Calculated properties

Formula & Space group & Method & Result \\
\hline
ZnInF$_5$·7H$_2$O & P$\bar{1}$ & r2SCAN+rVV10 & electron m* at 25° relative to [111] 0.56 m_e; electron m* at 7° relative to [1$\bar{1}$$\bar{1}$] 0.57 m_e; electron m* at 9° relative to [01$\bar{1}$] 0.60 m_e \\
KTP-type KO$_5$PSn & - & DFT (r2SCAN) & ⟨q$_{Bader}$⟩(K) 0.89 e; ⟨q$_{Bader}$⟩(Sn) 2.66 e; ⟨q$_{Bader}$⟩(P) 3.88 e; ⟨q$_{Bader}$⟩(O) -1.49 e \\